Calculated properties

Q: What does PBEsol give for V$_{2}$BC [Amm2] (constrained to the Ti$_{2}$BC lattice)?
A: The near-Fermi-level density of states (DOS, window half-width ≈ 0.2 eV) is 0.611 states/eV per atom and the average band velocity magnitude at E$_{F}$ is 3.448 10⁵ m/s.

Q: What does LDA give for strontium silver phosphide (SrAg$_{2}$P$_{2}$) [I4/mmm] (constrained to the SrPd$_{2}$P$_{2}$ lattice)?
A: The near-Fermi-level density of states (DOS, window half-width ≈ 0.2 eV) is 0.274 states/eV per atom.

Q: What does MS-PBEl give for Hf4ZnN2S [P-6m2]?
A: The near-Fermi-level density of states (DOS, window half-width ≈ 0.2 eV) is 0.285 states/eV per atom.

Q: What does HSEsol give for SbTe5 [P2/m] (+2% biaxial strain in the (001) plane) (remark: doubtful: the k-mesh, or the interpolation on it, may be too coarse)?
A: The near-Fermi-level density of states (DOS, window half-width ≈ 0.2 eV) is 0.329 states/eV per atom.

Q: What does vdW-DF-cx give for SrCuO2 [Cmcm] (+1.2% shear strain between [010] and [001])?
A: The near-Fermi-level density of states (DOS, window half-width ≈ 0.2 eV) is 0.174 states/eV per atom, the strain energy is 0.478 meV per atom and the shear stress σ$_{s}$ is 0.900 GPa.

Q: What does vdW-DF3-opt2 give for hafnium aluminum silicide (Hf$_{2}$AlSi$_{2}$) [Immm]?
A: The near-Fermi-level density of states (DOS, window half-width ≈ 0.2 eV) is 0.406 states/eV per atom.

Task: estimate the PBEsol result for the Mo-Ag-Cu compound MoAgCu$_{2}$ [Pmm2].
Answer: near-Fermi-level density of states (DOS, window half-width ≈ 0.2 eV) 0.743 states/eV per atom, average band velocity magnitude at E$_{F}$ 2.908 10⁵ m/s, Drude ħω_p (rms average over x, y and z) 4.159 eV, direction-averaged ρλ 12.65 10⁻¹⁶ Ω m², shear modulus (VRH average) 38.22 GPa and E$_{Hill}$ 106.9 GPa

Task: estimate the vdW-DF3-opt1 result for lithium scandium iridium arsenide (LiScIrAs) [F-43m].
Answer: near-Fermi-level density of states (DOS, window half-width ≈ 0.2 eV) 0.082 states/eV per atom

Task: estimate the LDA result for the Zr-In compound Zr$_{3}$In [Pm-3n].
Answer: near-Fermi-level density of states (DOS, window half-width ≈ 0.2 eV) 1.170 states/eV per atom

Task: estimate the HSE06 result for Ru2IrSi3 [P4/mmm].
Answer: near-Fermi-level density of states (DOS, window half-width ≈ 0.2 eV) 0.312 states/eV per atom

Task: estimate the AM05 result for the Mn-Co-Ga compound Mn$_{2}$CoGa [F-43m] ((001)-plane biaxial strain: +3.6%, cell clamped out of plane).
Answer: near-Fermi-level density of states (DOS, window half-width ≈ 0.2 eV) 0.906 states/eV per atom, average band velocity magnitude at E$_{F}$ 2.488 10⁵ m/s, spin polarization near the Fermi level -34.91 % and maximum spin magnetic moment on a single atom 3.266 μB

Q: What does sX-LDA give for the Ba-Mg-La compound BaMg$_{3}$La$_{2}$ [P4/mmm]?
A: The near-Fermi-level density of states (DOS, window half-width ≈ 0.2 eV) is 0.939 states/eV per atom.

Q: What does r2SCAN give for iron cobalt germanide (Fe$_{2}$CoGe) [P4/mmm] (constrained to the Fe$_{2}$SiGe lattice)?
A: The near-Fermi-level density of states (DOS, window half-width ≈ 0.2 eV) is 0.761 states/eV per atom, the average band velocity magnitude at E$_{F}$ is 3.397 10⁵ m/s, the spin polarization near the Fermi level is -57.38 % and the maximum spin magnetic moment on a single atom is 2.442 μB.

Task: estimate the PBEsol result for barium strontium platinum bromide (BaSrPtBr) [P2$_{1}$/m].
Answer: near-Fermi-level density of states (DOS, window half-width ≈ 0.2 eV) 0.379 states/eV per atom, shear modulus (VRH average) 14.48 GPa, E$_{Hill}$ 37.95 GPa, ν$_{H}$ 0.311, longitudinal sound velocity v$_{l}$ (polycrystalline) 2.812 km/s and S-wave velocity of the polycrystalline material 1.473 km/s

Task: estimate the HSE06 result for Sc2C [P-3m1] (-0.5% biaxial strain in the (0001) plane).
Answer: near-Fermi-level density of states (DOS, window half-width ≈ 0.2 eV) 0.522 states/eV per atom, average band velocity magnitude at E$_{F}$ 2.732 10⁵ m/s, strain energy 0.740 meV per atom and ⟨σ$_{∥}$⟩ (tension positive) -1.349 GPa

Q: What does r2SCAN+rVV10 give for InGa3PSb3 [P3m1] (-3% uniaxial strain along [1-100])?
A: The near-Fermi-level density of states (DOS, window half-width ≈ 0.2 eV) is 0.074 states/eV per atom, the strain energy is 6.326 meV per atom and the tension-positive uniaxial stress is -2.401 GPa.

Task: estimate the SCAN+rVV10 result for LaOsH6 [R-3m].
Answer: near-Fermi-level density of states (DOS, window half-width ≈ 0.2 eV) 0.155 states/eV per atom, spin polarization near the Fermi level -81.14 % and maximum spin magnetic moment on a single atom 0.882 μB

Q: What does r2SCAN give for ordered Hf$_{1.5}$Zr$_{0.5}$NS [P3m1] (constrained to the Hf$_{3}$ZrC$_{2}$S$_{2}$ lattice)?
A: The near-Fermi-level density of states (DOS, window half-width ≈ 0.2 eV) is 0.405 states/eV per atom.

Q: What does HISS give for Ti2ZrC3 [Immm] (on the lattice of Ti2VC3)?
A: The near-Fermi-level density of states (DOS, window half-width ≈ 0.2 eV) is 0.086 states/eV per atom.

Task: estimate the r2SCAN result for Ga3NPSb [P3m1] (at 6 GPa) (remark: doubtful).
Answer: near-Fermi-level density of states (DOS, window half-width ≈ 0.2 eV) 0.159 states/eV per atom

Q: What does r2SCAN give for rock-salt indium monoarsenide ((001)-plane biaxial strain: +2%, cell clamped out of plane)?
A: The near-Fermi-level density of states (DOS, window half-width ≈ 0.2 eV) is 0.576 states/eV per atom, the average band velocity magnitude at E$_{F}$ is 7.677 10⁵ m/s, the strain energy is 9.957 meV per atom and the ⟨σ$_{∥}$⟩ (tension positive) is 3.236 GPa.

Q: What does PBEsol give for the Pd-Zr compound PdZr$_{2}$ [I4/mcm]?
A: The near-Fermi-level density of states (DOS, window half-width ≈ 0.2 eV) is 1.164 states/eV per atom, the shear modulus (VRH average) is 18.22 GPa, the E$_{Hill}$ is 52.32 GPa, the elastic tensor component C$_{11}$ is 175.4 GPa, the elastic tensor component C$_{12}$ is 140.3 GPa and the elastic tensor component C$_{13}$ is 93.60 GPa.

Q: What does HSE06 give for V2Pd5Pt [I4/mmm] (remark: not the ground state)?
A: The near-Fermi-level density of states (DOS, window half-width ≈ 0.2 eV) is 0.445 states/eV per atom, the spin polarization near the Fermi level is 23.23 %, the shear modulus (VRH average) is 79.76 GPa, the E$_{Hill}$ is 206.8 GPa, the elastic tensor component C$_{11}$ is 282.2 GPa and the elastic tensor component C$_{12}$ is 74.31 GPa.

Q: What does HSE06 give for Gd3ScO [Pm-3m] (at 3 GPa) (remark: not the ground state)?
A: The near-Fermi-level density of states (DOS, window half-width ≈ 0.2 eV) is 0.531 states/eV per atom, the spin polarization near the Fermi level is 11.68 % and the maximum spin magnetic moment on a single atom is 7.252 μB.